Calculated properties

Task: estimate the rev-vdW-DF2 result for ReTe2 (rhenium telluride) [P-1].
Answer: elongation of the equilibrium crystal habit 1.42, flatness of the equilibrium crystal habit 3.71, area fraction of the dominant facet family in the Wulff shape 63 %, average surface energy of the equilibrium crystal shape 0.36 J/m2, formation energy of a 5 nm nanoparticle 0.058 eV atom⁻¹ and ECS sphericity 0.65

Task: estimate the r2SCAN meta-GGA result for B1 VC.
Answer: elongation of the equilibrium crystal habit 1, flatness of the equilibrium crystal habit 1, area fraction of the dominant facet family in the Wulff shape 100 %, average surface energy of the equilibrium crystal shape 1.34 J/m2, formation energy of a 5 nm nanoparticle -0.424 eV atom⁻¹ and ECS sphericity 0.81
In the lab, it shows a mean surface energy of 1.35 J/m².

Q: What does r2SCAN meta-GGA give for paracelsian-type SrGa2Si2O8?
A: The elongation of the equilibrium crystal habit is 1.19, the flatness of the equilibrium crystal habit is 1.24, the area fraction of the dominant facet family in the Wulff shape is 30 %, the average surface energy of the equilibrium crystal shape is 1.08 J/m2, the formation energy of a 5 nm nanoparticle is -2.656 eV atom⁻¹ and the ECS sphericity is 0.88.

Task: estimate the r2SCAN meta-GGA result for La4C9 (lanthanum carbide) [R3c].
Answer: elongation of the equilibrium crystal habit 1

Q: What does r²SCAN+rVV10 give for Ga3Ge (gallium germanide) [Fm-3m] (remark: with most of the surface rearranged)?
A: The elongation of the equilibrium crystal habit is 1, the flatness of the equilibrium crystal habit is 1, the average surface energy of the equilibrium crystal shape is 0.34 J/m2, the formation energy of a 5 nm nanoparticle is 0.299 eV atom⁻¹ and the ECS sphericity is 0.96.

Task: estimate the r2SCAN meta-GGA result for InSi18As6 [P1].
Answer: elongation of the equilibrium crystal habit 1.07, flatness of the equilibrium crystal habit 1.13, area fraction of the dominant facet family in the Wulff shape 24 %, average surface energy of the equilibrium crystal shape 0.97 J/m2, formation energy of a 5 nm nanoparticle 0.155 eV atom⁻¹ and ECS sphericity 0.93

Q: What does r2SCAN meta-GGA give for V14Cd3C7 (vanadium cadmium carbide) [R3m]?
A: The elongation of the equilibrium crystal habit is 1, the flatness of the equilibrium crystal habit is 7.53, the area fraction of the dominant facet family in the Wulff shape is 80 %, the average surface energy of the equilibrium crystal shape is 0.77 J/m2, the formation energy of a 5 nm nanoparticle is -0.329 eV atom⁻¹ and the ECS sphericity is 0.50.

Task: estimate the r2SCAN meta-GGA result for Mn7W(PO4)12 [P1].
Answer: elongation of the equilibrium crystal habit 1.14, flatness of the equilibrium crystal habit 1.24, area fraction of the dominant facet family in the Wulff shape 35 %, average surface energy of the equilibrium crystal shape 0.89 J/m2, formation energy of a 5 nm nanoparticle -2.049 eV atom⁻¹ and ECS sphericity 0.89

Q: What does r²SCAN+rVV10 give for Al23O7 (aluminum oxide) [C2/m]?
A: The elongation of the equilibrium crystal habit is 1.1, the flatness of the equilibrium crystal habit is 1.27, the area fraction of the dominant facet family in the Wulff shape is 29 %, the average surface energy of the equilibrium crystal shape is 1.23 J/m2, the formation energy of a 5 nm nanoparticle is -1.084 eV atom⁻¹ and the ECS sphericity is 0.89.

Q: What does r2SCAN meta-GGA give for RbSc4Zr3N8 (rubidium scandium zirconium nitride) [C2/m] (remark: with most of the surface rearranged)?
A: The elongation of the equilibrium crystal habit is 1.28, the flatness of the equilibrium crystal habit is 4.79, the area fraction of the dominant facet family in the Wulff shape is 74 %, the average surface energy of the equilibrium crystal shape is 0.73 J/m2, the formation energy of a 5 nm nanoparticle is -1.785 eV atom⁻¹ and the ECS sphericity is 0.58.

Task: estimate the r2SCAN meta-GGA result for KGdHfO4 [Cmcm].
Answer: elongation of the equilibrium crystal habit 1, flatness of the equilibrium crystal habit 1.14, area fraction of the dominant facet family in the Wulff shape 34 %, average surface energy of the equilibrium crystal shape 1.05 J/m2, formation energy of a 5 nm nanoparticle -3.225 eV atom⁻¹ and ECS sphericity 0.89

Task: estimate the r2SCAN meta-GGA result for BaCa3La6Sc4Mg6Ge10H6 [P4mm].
Answer: elongation of the equilibrium crystal habit 1, flatness of the equilibrium crystal habit 3.06, area fraction of the dominant facet family in the Wulff shape 62 %, average surface energy of the equilibrium crystal shape 0.62 J/m2, formation energy of a 5 nm nanoparticle -0.622 eV atom⁻¹ and ECS sphericity 0.73

Q: What does r²SCAN+rVV10 give for MgHg4S5 (magnesium mercury sulfide) [I-4m2]?
A: The elongation of the equilibrium crystal habit is 1, the flatness of the equilibrium crystal habit is 1.45, the area fraction of the dominant facet family in the Wulff shape is 37 %, the average surface energy of the equilibrium crystal shape is 0.41 J/m2, the formation energy of a 5 nm nanoparticle is -0.398 eV atom⁻¹ and the ECS sphericity is 0.88.

Task: estimate the r2SCAN meta-GGA result for Hf5In2B8 (hafnium indium boride) [Immm].
Answer: elongation of the equilibrium crystal habit 1.06, flatness of the equilibrium crystal habit 6.7, area fraction of the dominant facet family in the Wulff shape 77 %, average surface energy of the equilibrium crystal shape 0.79 J/m2, formation energy of a 5 nm nanoparticle -0.681 eV atom⁻¹ and ECS sphericity 0.54

Q: What does r2SCAN meta-GGA give for CaRhO3 (calcium rhodium oxide) [P2_1/m]?
A: The elongation of the equilibrium crystal habit is 1.19, the flatness of the equilibrium crystal habit is 1.13, the area fraction of the dominant facet family in the Wulff shape is 17 %, the average surface energy of the equilibrium crystal shape is 1.38 J/m2, the formation energy of a 5 nm nanoparticle is -1.794 eV atom⁻¹ and the ECS sphericity is 0.94.

Q: What does r²SCAN+rVV10 give for BaLa5Te8 (barium lanthanum telluride) [I-4]?
A: The elongation of the equilibrium crystal habit is 1.01, the flatness of the equilibrium crystal habit is 1, the average surface energy of the equilibrium crystal shape is 0.65 J/m2, the formation energy of a 5 nm nanoparticle is -1.744 eV atom⁻¹ and the ECS sphericity is 0.97.